Calculated properties

MnFe3Co (Cm)
functional: DFT (PBEsol)
bulk modulus B_0: 214 GPa

(100)-oriented ordered In0.2Ga0.8Sb surface (I-4), 19.6 Å film
functional: hybrid DFT (HSE06)
mean nearest-neighbour distance: 2.692 angstrom
geometric slab thickness excluding atomic radii: 18.69 angstrom
shortest interatomic distance: 2.627 angstrom

(001)-oriented GaP surface (P4_2/mnm), 7.7 Å film
functional: DFT (r2SCAN)
calculated energy band gap: 1.77 eV
measured: bulk GaP (phase not stated): band gap 2.26 eV (near room temperature)

HgZnSSe (Pm), neutral Se-on-S antisite (next to 1 Hg and 3 Zn), 32-atom cell, from the pure elements
functional: DFT (PBEsol)
formation energy E_f: 0.12 eV